First-principles data

- cesium thallium oxide (CsTlO₂) in #166: r²SCAN volume 18.3 Å³/atom
- Al4NPAs2 in P-42m, -1% biaxial strain in the (001) plane: r²SCAN energy relative to the unstrained cell 1.850 meV/atom, mean in-plane stress, positive in tension -1.630 GPa
- barium lanthanum copper oxide (BaLaCuO₄) in #107: MACE-MPA-0 (machine-learned potential) lowest optical phonon at the zone centre (negative if imaginary) 85.13 cm⁻¹
- rubidium potassium calcium antimonide (RbKCa₂Sb₂) in #99: evGW0@PBEsol calculated band gap 2.31 eV
- Sb₂O₂S in #58: OFR2 mean electron effective mass 0.22 m_e
- NaAgCdSiO4 in I-4: GW (G0W0 from r²SCAN) calculated smallest direct gap 3.215 eV
- silver scandium manganese chloride (AgScMnCl₆) in #149: GGA-PBEsol lowest optical phonon at the zone centre (negative if imaginary) 42.08 cm⁻¹
- nickel sulfide (NiS₂) in #58: LDA formation energy -0.50 eV/atom; vs observed: NiS2 (Pa-3): formation enthalpy = -130 kJ/mol
- CaRh3GaGe in P-6m2: PET-OMAD-S (machine-learned potential) formation energy -0.70 eV/atom
- BaTiNiAs2 in I-4m2: optB86b-vdW formation energy -0.94 eV/atom
- Hf₄AsGaN₂ in #187: HSE (remark: doubtful: it includes the strain energy of another functional's geometry) formation energy -1.24 eV/atom
- Cs₄Pt₂S₂TeSe in #8: HSE mean distance from Se to its 2 nearest neighbours 2.482 Å, mean distance from Te to its 2 nearest neighbours 2.613 Å